Simulation summary

Q: What does SevenNet-l3i5 (machine-learned potential) give for LiScPtSi in F-43m?
A: The C11 is 113.1 GPa, the C12 is 113.9 GPa and the C44 is 58.37 GPa.

Task: estimate the MN15-L result for MoGa3 in Pm-3m.
Answer: density of electronic states g(E) within roughly 0.2 eV on either side of the Fermi level 0.977 states/eV per atom, average band velocity magnitude at EF 3.282 10⁵ m/s and largest on-site spin moment 0.012 Bohr magnetons

Q: What does EAM (force field) give for W5TaAl2 in P-4m2 (remark: without LO-TO splitting)?
A: The highest Γ-point phonon frequency is 286 1/cm.

Q: What does PET-OMat-S+D3(BJ) (machine-learned potential) give for antimony selenobromide (SbSeBr) in P6_3mc?
A: The mean κ_lat (T = 300 K) is 1.679 W m⁻¹ K⁻¹, the lattice thermal conductivity κ⊥ (normal to c) at 300 K is 2.300 W m⁻¹ K⁻¹, the κL along the c axis at 300 K is 0.437 W m⁻¹ K⁻¹ and the lattice thermal conductivity (κxx + κyy + κzz)/3 at 300 K with one isotope per element is 1.687 W m⁻¹ K⁻¹.

Q: What does PET-MAD-S 1.6 (machine-learned potential) give for InB4PSb4 in I-4 (remark: without LO-TO splitting)?
A: The highest Γ-point phonon frequency is 620 1/cm.

Task: estimate the SCAN0 result for SnPb3S3Se in R3m.
Answer: theoretical minimum direct energy gap 0.989 eV

Q: What does r2SCAN meta-GGA give for Tl3TeCl in C2/m (remark: doubtful)?
A: The average ε∞ is 9.601 and the zero-frequency electronic refractive index (directional average) is 3.099.

Q: What does r2SCAN+rVV10 give for Hf2AuAg3 in P4mm?
A: The mean atomic volume is 18 Å3/atom.